First-principles data

Zr6RuIn intermetallic [R-3], (10-10) face, 4.7 Å film | HSE06 | density of states within about 0.2 eV of the Fermi level 0.758 states/eV per atom
Mg2Hf2Ti [I4/mmm] | LDA | density of states within about 0.2 eV of the Fermi level 0.720 states/eV per atom
LaSc5Zn4 intermetallic, (101) surface slab, about 10 Å thick (on the ordered crystal's own axes), with Zr for the outermost Sc | HSE06 | density of states within about 0.2 eV of the Fermi level 0.651 states/eV per atom
RuNi2Cu2 intermetallic [R-3m], (11-20) face, 5.1 Å film | r2SCAN | density of states within about 0.2 eV of the Fermi level 1.212 states/eV per atom
NiAu2 intermetallic [C2/m], (001) face, 13.4 Å film | r2SCAN | density of states within about 0.2 eV of the Fermi level 0.598 states/eV per atom | spin polarisation near the Fermi level -47.20 % | largest spin moment on one atom 0.662 μB
hafnium tantalum selenide Hf2TaSe6 [R-3], two-dimensional structure, 1 layer | r²SCAN+rVV10 (remark: doubtful) | density of states within about 0.2 eV of the Fermi level 0.424 states/eV per atom
CoAuIn intermetallic [P3m1], (11-20) face, 4.4 Å film | HSEsol | density of states within about 0.2 eV of the Fermi level 0.390 states/eV per atom | spin polarisation near the Fermi level 0.28 % | largest spin moment on one atom 2.059 μB
magnesium indium nitride Mg6In2N [Fm-3m], (111) face, 20.4 Å film | r2SCAN | density of states within about 0.2 eV of the Fermi level 0.395 states/eV per atom